Simulation summary

AlCu2InO4 (P-6m2), at 4 GPa by PBEsol => cell parameter a 3.031 Å, cell length c 23.03 Å, calculated density 6.035 g/cm3, average nearest-neighbour interatomic distance 1.882 Å, shortest In–neighbor distance in the first coordination shell 2.119 Å, maximum distance from In to its first-shell neighbors 2.120 Å
As2BaNi2 (C2/m) by PBEsol => cell parameter a 12.10 Å, b-axis lattice constant 4.113 Å, cell length c 4.143 Å, calculated density 6.906 g/cm3, average nearest-neighbour interatomic distance 2.528 Å, β angle of the conventional unit cell 109.3 deg